First-principles data

Q: What does r²SCAN+D3(BJ) give for Ta2Te3 [C2/m] (-0.5% biaxial strain in the (001) plane)?
A: The largest Te–ligand distance in the first coordination shell is 2.887 Å and the strain perpendicular to the (001) plane is 0.117 %.